First-principles data

thortveitite-type Sc2Ge2O7 (C2/m, monoclinic), (100) plane strained biaxially by -0.75% by rigid-ion Morse (force field) -> energy relative to the unstrained structure 1.161 meV per atom, mean in-plane stress (negative in compression) -1.996 GPa